Simulation summary

We ran DFT-r2SCAN on Rh2Pt3 (I4/mmm) and found that its average Bader charge of Rh is 0.22 e and its average Bader charge of Pt is -0.15 e.
When AuLa₂Ni (Pmc2₁) is calculated with DFT-r2SCAN, the average Bader charge of La is 1.30 e, the average Bader charge of Ni is -1.09 e and the average Bader charge of Au is -1.50 e.
We ran DFT-r2SCAN on CNTi₄ (P2₁/c) and found that its average Bader charge of Ti is 1.11 e, its average Bader charge of C is -2.42 e and its average Bader charge of N is -2.04 e.
When Ca₃Sn₅ (Cmcm) is calculated with DFT-r2SCAN, the average Bader charge of Ca is 1.36 e and the average Bader charge of Sn is -0.81 e.
When ScTi₂Zn₆ (P6/mmm) is calculated with DFT-r2SCAN, the average Bader charge of Sc is 1.46 e, the average Bader charge of Ti is 1.21 e and the average Bader charge of Zn is -0.65 e.
We ran DFT-r2SCAN on FInO₄Se (C2/m) and found that its average Bader charge of In is 2.18 e, its average Bader charge of Se is 3.08 e, its average Bader charge of O is -1.13 e and its average Bader charge of F is -0.74 e.
When Bi₂FO₄Sc (P4/mmm) is calculated with DFT-r2SCAN, the average Bader charge of Bi is 1.92 e, the average Bader charge of Sc is 2.17 e, the average Bader charge of O is -1.29 e and the average Bader charge of F is -0.85 e.
We ran DFT-r2SCAN on CmFePO (P4/nmm) and found that its average Bader charge of Cm is 1.97 e, its average Bader charge of Fe is 0.51 e, its average Bader charge of P is -1.16 e and its average Bader charge of O is -1.31 e.
We ran r2SCAN+rVV10 on Cs₃N₃Os (P6₃/m) and found that its average Bader charge of Cs is 0.80 e, its average Bader charge of Os is 1.27 e and its average Bader charge of N is -1.22 e.
When Cr₃O₈Zn₃ (R3̄m) is calculated with r2SCAN+U, the average Bader charge of Zn is 1.36 e, the average Bader charge of Cr is 1.93 e and the average Bader charge of O is -1.23 e.
When Ga₃Ir₂Ru (Cmmm) is calculated with DFT-r2SCAN, the average Bader charge of Ru is -0.55 e, the average Bader charge of Ir is -0.93 e and the average Bader charge of Ga is 0.80 e.
We ran DFT-r2SCAN on AlF₆FrMg (Imma) and found that its average Bader charge of Fr is 0.96 e, its average Bader charge of Mg is 1.80 e, its average Bader charge of Al is 2.64 e and its average Bader charge of F is -0.90 e.